With r2SCAN, we obtain for La$_2$MgRh$_3$Sb$_4$ [P$\bar{4}$m2] a mean Bader charge (La) of 1.57 e, a mean Bader charge (Mg) of 1.57 e, a mean Bader charge (Rh) of -0.95 e and a mean Bader charge (Sb) of -0.47 e.

Calculations on Al$_2$GaI$_8$Rb [P$\bar{3}$] with r²SCAN+rVV10 yield a nearest neighbours (Al–I) of 2.54 Å, a nearest neighbours (Ga–I) of 3.22 Å and a nearest neighbours (Rb–I) of 4.22 Å.

With r2SCAN, we obtain for CuPtScY [Amm2] a field gradient Vzz (Cu) of 5.01 ×10²¹ V/m², a field gradient's asymmetry (Cu) of 0.06, a quadrupole coupling size (Cu) of 26.7 MHz and a highest NQR line (Cu) of 13.3 MHz.

With r²SCAN+rVV10, we obtain for C$_8$H$_{20}$NiO$_4$P$_2$S$_4$ [P2$_1$/c] a mean Bader charge (Ni) of 0.60 e, a mean Bader charge (H) of 0.04 e, a mean Bader charge (C) of 0.21 e, a mean Bader charge (P) of 2.83 e, a mean Bader charge (O) of -1.36 e and a mean Bader charge (S) of -0.81 e.

Calculations on Tl2BaRuF8 [P2/m] with r²SCAN shifted to the HSE06 gap yield a refractive index at long wavelengths of 1.71, an electronic permittivity of 2.92, a refractive index at 589 nm of 1.74, a birefringence at long wavelengths of 0.088, a birefringence at 589 nm of 0.107 and an onset of direct absorption at 1 per μm of 3.63 eV.

With r2SCAN, we obtain for Ga$_2$RhTi$_2$ [P4/mbm] a volume of 15.4 Å³/atom.

With r2SCAN, we obtain for BCoLaRh$_2$ [P4/mmm] a calculated band gap of 0.00 eV.

With r2SCAN, we obtain for Cu$_4$NiZn$_{15}$ [P4/mmm] a colour CIELAB (L*) of 88, a colour CIELAB (a*) of 2, a colour CIELAB (b*) of 2 and a colour CIELAB (C*) of 3.